Computed values

With r2SCAN, we obtain for F substituting for Cl (14-fold site) in YH6Cu3O6Cl3 (space group P-3m1) (1 in 6) (remark: not the ground state) a net spin moment of the cell of 6 μB and a largest spin moment on one atom of 0.713 μB.
With PBEsol, we obtain for Pb substituting for Al (site 1 of 2) in In4Al2P5As (space group Pmm2) (1 in 4) (remark: doubtful) a net spin moment of the cell of 0.038 μB and a largest spin moment on one atom of 0.005 μB.
With PBEsol, we obtain for a Be-on-Si substitution (site 1 of 2) in beta-iron disilicide (3.12% Be) (remark: doubtful) a net spin moment of the cell of 0.068 μB.
Calculations on Ti substituting for In (site 1 of 4) in In4Al3PAs6 (space group R3m) (1 in 12) with r2SCAN yield a net spin moment of the cell of 1 μB and a largest spin moment on one atom of 0.809 μB.
Calculations on a Ti-on-Nb substitution (site 3 of 3) in niobium diselenide (space group P-6m2, no. 187) (1 in 12) with r²SCAN+D3(BJ) (remark: doubtful: the cells may be in different spin or electronic states, so their differences needn't come from the stated change) yield a net spin moment of the cell of 2.052 μB.
Calculations on a Fe-on-Mo substitution (site 1 of 3) in Mo2STe3 (space group P-6m2, no. 187) (1 in 12) with BEEF-vdW (remark: doubtful) yield a net spin moment of the cell of 2.085 μB.
With WC, we obtain for a Mg-on-Hf substitution in orthorhombic perovskite strontium hafnate (space group Pnma, no. 62) (1 in 8) a net spin moment of the cell of 2 μB and a largest spin moment on one atom of 0.260 μB.
Calculations on S substituting for O (site 12 of 13) in Ta3V3O13 (space group Cm) (1 in 26) with HSE06 yield a net spin moment of the cell of 8 μB and a largest spin moment on one atom of 1.607 μB.